Formula, Symmetry, Functional, Result
V2PdPt, P4/mmm, r2SCAN, partial DOS of V 3d states at E_F per eV and V atom 1.27; partial DOS of Pd 4d states at E_F per eV and Pd atom 0.44; partial DOS of Pt 5d states at E_F per eV and Pt atom 0.38
Ca3IrIn3Sn2, P-62m, r2SCAN, partial DOS of Ca 3d states at E_F per eV and Ca atom 0.49; partial DOS of Ir 5d states at E_F per eV and Ir atom 0.67; partial DOS of In 5s states at E_F per eV and In atom 0.081; partial DOS of In 5p states at E_F per eV and In atom 0.63; partial DOS of Sn 5s states at E_F per eV and Sn atom 0.021; partial DOS of Sn 5p states at E_F per eV and Sn atom 0.67